* SiO₂(101) surface (α-cristobalite) bearing 4.9 OH/nm² as single silanols, reaction O-La(C5H5)2* + O3 → O-La(C5H5)(C5H5O3)* (oxidant's insertion; following O-H* + LaCp3 → O-La(C5H5)2* + CpH; the grafted La is bonded to two O and two OH of the surface), 1.63 nm² cell: r²SCAN+rVV10 (remark: not checked against measurements; its electronic state is in doubt) adsorption energy before reaction (negative if bound) -0.55 eV
* hydrogen-passivated Si(100)-2×1 surface with one H bonded to each dimer Si atom, reaction Si-H* + Pt(acac)2 → Si-Pt(acac)* + Hacac (ligand exchange on a hydrogen-ended surface), 1.18 nm² cell: HSE06-D3(BJ)//r²SCAN+rVV10 (remark: not checked against measurements) reactant adsorption energy (negative if bound) -0.96 eV, ΔE_rxn (separated reactants → separated products) -0.96 eV, pre-desorption reaction energy E_rxn (vs. separated reactants) -1.07 eV, energy change on desorption of the product molecule (adsorbed → gas) 0.12 eV
* hydroxylated rutile-SnO₂(110) carrying 4.7 terminal OH nm⁻² and 4.7 bridging OH nm⁻², reaction O-SnCl3* + H2O → O-SnCl2(OH)* + HCl (co-reactant's ligand exchange; following O-H* + SnCl4 → O-SnCl3* + HCl; the grafted Sn is bonded to one O and one OH of the surface), 1.29 nm² cell: rev-vdW-DF2//r²SCAN+rVV10 (remark: not checked against measurements; sensitive to the slab's thickness) adsorption energy before reaction (negative if bound) -0.63 eV, ΔE_rxn from the separated reactants to the separated products 0.51 eV, energy change from the separated reactants to the separated products, at the energetically preferred site found 0.33 eV, pre-desorption reaction energy, from separated reactants to adsorbed products 0.20 eV, energy needed to release the adsorbed product into the gas phase 0.31 eV
* H-covered Si(001)-2×1, reaction Ga(CH3)3(g) + H* → Ga(CH3)2* + CH4(g) (exchange with a surface group; the two bonds swap partners) at a surface Ge atom next to Si, 2.36 nm² cell: HSE06-D3(BJ)//r²SCAN+rVV10 with a CCSD(T) cluster correction (remark: not checked against measurements) reactant adsorption energy (negative if bound) -0.51 eV, ΔE_rxn (separated reactants → separated products) -1.19 eV, pre-desorption reaction energy E_rxn (vs. separated reactants) -1.36 eV, energy change on desorption of the product molecule (adsorbed → gas) 0.17 eV